First-principles data

rev-vdW-DF2 run on LiBiO2 [P21/m] finished: formation enthalpy = -1.63 eV per atom
optB88-vdW run on CsPbI2Br [Pmmm, #47] finished: formation enthalpy = -1.45 eV per atom
r²SCAN run on Sr2ZrTiO6 [Fm-3m, #225] finished: formation enthalpy = -3.50 eV per atom
PBEsol run on NaAuI6 [P-1, #2] finished: formation enthalpy = -0.58 eV per atom
SevenNet-l3i5 (machine-learned potential) run on Al7As3Bi4 [R3m, #160] finished: formation enthalpy = -0.12 eV per atom
PBEsol run on MgPd4Zn2Ga [Cmmm, #65] (remark: doubtful: it relaxed to a cell whose proportions differ from the given one's by over 8%) finished: formation enthalpy = -0.64 eV per atom
r²SCAN+rVV10 run on Ti2MnFeIr2Al2 [P-4m2, #115] (remark: doubtful) finished: formation enthalpy = -0.74 eV per atom
PET-OMat-S (machine-learned potential) run on MgFePdPt [Pmm2, #25] finished: formation enthalpy = -0.42 eV per atom
r²SCAN run on AuLi2 [Pnma] finished: formation enthalpy = -0.47 eV per atom
r²SCAN+rVV10 run on CsInBiH [P3m1, #156] finished: formation enthalpy = -0.36 eV per atom
PET-OMat-S (machine-learned potential) run on MnCu4In3 [P3m1] finished: formation enthalpy = 0.25 eV per atom
HSE06 run on Cu2GeSn3O6 [Cm, #8] finished: formation enthalpy = -1.08 eV per atom
LDA run on In4Se5S3 [Cm, #8], Cm configuration, 33% heteroatomic pairs (remark: doubtful: it includes the strain energy of another functional's geometry) finished: formation enthalpy = -0.44 eV per atom
rev-vdW-DF2 run on TaSn2Pt2Se10 [C2/m, #12] finished: formation enthalpy = -0.40 eV per atom
TM run on SrMnSeO6 [P312, #149] finished: formation enthalpy = -1.76 eV per atom
r²SCAN run on LaCoSi2 [Cmcm] (remark: doubtful) finished: formation enthalpy = -0.71 eV per atom